DFT results

AsAuBa<sub>5</sub> in P2<sub>1</sub>/m, no. 11; r2SCAN+rVV10; 44 component of the elastic stiffness tensor in Voigt notation: 7.6 GPa; 55 component of the elastic stiffness tensor in Voigt notation: 7.1 GPa; 66 component of the elastic stiffness tensor in Voigt notation: 3.7 GPa; 15 component of the elastic stiffness tensor in Voigt notation: 1.2 GPa; 25 component of the elastic stiffness tensor in Voigt notation: -0.9 GPa; 35 component of the elastic stiffness tensor in Voigt notation: -2.8 GPa